Simulation summary

Compound	Space group	System	Theory	Remark	Result
Mo₂Re₂S₅TeSe₂	Pm, no. 6	+0.5% uniaxial strain parallel to [100]	HSE06+D3(BJ)	-	DOS within ~0.4 eV of EF 0.308 states/eV per atom; E_strained − E_unstrained 0.199 meV per atom; uniaxial normal stress (compression negative) 0.761 GPa
CsAgBr₂I	I4/mmm, no. 139	-	PBEsol+D3(BJ)	doubtful	atomic volume 31 Å3/atom
C3H5As3O8	Cmc21	-	GW (G₀W₀@r²SCAN)	-	calculated bandgap 4.3 eV
CaIrPd	Imma, no. 74	-	HISS	-	atomic volume 18 Å3/atom
Zn3As2	R-3c	-	DFT (r2SCAN)	-	DOS within ~0.2 eV of EF 0.034 states/eV per atom
AgLuTe2	R-3m	-	PET-OMAD-S+D3(BJ) (machine-learned potential)	-	ΔHf -0.6 eV per atom
LuGaB₂O₆	R3̄, no. 148	+1.5% biaxial strain parallel to (0001)	SevenNet-0 (machine-learned potential)	-	E_strained − E_unstrained 4.797 meV per atom; average in-plane normal stress (+ tensile, − compressive) 5.043 GPa
LiCd₃Ta₂Pd₁₈	I4mm, no. 107	-	HSE12s	-	calculated bandgap 0.0 eV